First-principles data

Co4Ge3As (P-1) was studied in r²SCAN, where its site magnetic moment (max.) equals 0.96 Bohr magnetons, its magnetization equals 0.00 T, its abs((N_↑ − N_↓)/(N_↑ + N_↓)) at EF equals 0.00 % and its min(E_non-FM) − EFM equals -32 meV per magnetic atom.
Within r²SCAN, monoclinic CoNi3Ge4 (Pm) (remark: the magnetic order is undecided) is found to have a site magnetic moment (max.) of 0.34 Bohr magnetons, a magnetization of 0.00 T, an abs((N_↑ − N_↓)/(N_↑ + N_↓)) at EF of 0.00 % and a min(E_non-FM) − EFM of -1 meV per magnetic atom.
Within r²SCAN, Cs2Zr7Ta2C6Bi4 (R-3) (remark: the magnetic order is undecided) is found to have a site magnetic moment (max.) of 0.04 Bohr magnetons, a magnetization of 0.02 T and an abs((N_↑ − N_↓)/(N_↑ + N_↓)) at EF of 3 %.
Within r²SCAN, tetragonal V3O7 (P4/nmm) (remark: the magnetic order is undecided) is found to have a site magnetic moment (max.) of 0.51 Bohr magnetons, a magnetization of 0.00 T, an abs((N_↑ − N_↓)/(N_↑ + N_↓)) at EF of 0.00 % and a min(E_non-FM) − EFM of -1 meV per magnetic atom.
Within r²SCAN, triclinic InGa6TcSi8O28 (P1) (remark: the magnetic order is undecided) is found to have a site magnetic moment (max.) of 1.21 Bohr magnetons, a magnetization of 0.05 T and a min(E_non-FM) − EFM of -0.4 meV per magnetic atom.
Within r²SCAN+rVV10, tetragonal CoZn3 (I4/mmm) is found to have a site magnetic moment (max.) of 1.34 Bohr magnetons, a magnetization of 0.00 T, an abs((N_↑ − N_↓)/(N_↑ + N_↓)) at EF of 0.00 % and a min(E_non-FM) − EFM of -10 meV per magnetic atom.
orthorhombic Ta11CrGe24 (C222) was studied in GGA-PBEsol, where its site magnetic moment (max.) equals 0.94 Bohr magnetons, its magnetization equals 0.00 T, its abs((N_↑ − N_↓)/(N_↑ + N_↓)) at EF equals 0.00 % and its min(E_non-FM) − EFM equals -5 meV per magnetic atom.
orthorhombic Rb2V40Sb11Se4Br2 (Imm2) was studied in r²SCAN+rVV10 (remark: the magnetic order is undecided), where its site magnetic moment (max.) equals 0.87 Bohr magnetons, its magnetization equals 0.02 T, its abs((N_↑ − N_↓)/(N_↑ + N_↓)) at EF equals 12 % and its min(E_non-FM) − EFM equals 0.0 meV per magnetic atom.
monoclinic K2Ti3Te4 (C2/m) was studied in r²SCAN+rVV10 (remark: the magnetic order is undecided), where its site magnetic moment (max.) equals 1.26 Bohr magnetons, its magnetization equals 0.00 T and its abs((N_↑ − N_↓)/(N_↑ + N_↓)) at EF equals 0.00 %.
Within r²SCAN, orthorhombic Mn4As3Te (Cmmm) is found to have a site magnetic moment (max.) of 4.11 Bohr magnetons, a magnetization of 1.26 T, an abs((N_↑ − N_↓)/(N_↑ + N_↓)) at EF of 63 % and a min(E_non-FM) − EFM of 21 meV per magnetic atom.
Within r²SCAN+rVV10, monoclinic AgCoTe4 (P21/c) is found to have a site magnetic moment (max.) of 0.79 Bohr magnetons, a magnetization of 0.03 T, an abs((N_↑ − N_↓)/(N_↑ + N_↓)) at EF of 50 % and a min(E_non-FM) − EFM of 19 meV per magnetic atom.
Within r²SCAN, rhombohedral Gd2O3 (R-3m) is found to have a site magnetic moment (max.) of 6.83 Bohr magnetons, a magnetization of 0.00 T and a min(E_non-FM) − EFM of -4.7 meV per magnetic atom.
Within GGA-PBEsol, orthorhombic Ca8PbCu7F32 (Cmmm) is found to have a site magnetic moment (max.) of 0.70 Bohr magnetons, a magnetization of 0.00 T and a min(E_non-FM) − EFM of -3 meV per magnetic atom.
trigonal Co3Ni8IrSb12 (P-31m) was studied in r²SCAN (remark: the magnetic order is undecided), where its site magnetic moment (max.) equals 0.44 Bohr magnetons, its magnetization equals 0.00 T, its abs((N_↑ − N_↓)/(N_↑ + N_↓)) at EF equals 0.00 % and its min(E_non-FM) − EFM equals -3 meV per magnetic atom.
Within r²SCAN+U, tetragonal SrV2As2O8 (P4bm) is found to have a site magnetic moment (max.) of 0.71 Bohr magnetons, a magnetization of 0.00 T and a min(E_non-FM) − EFM of -5 meV per magnetic atom.
Within r²SCAN, trigonal NaSc3Ti6Ta4NS25 (P3) (remark: the magnetic order is undecided) is found to have a site magnetic moment (max.) of 0.12 Bohr magnetons, a magnetization of 0.01 T and an abs((N_↑ − N_↓)/(N_↑ + N_↓)) at EF of 58 %.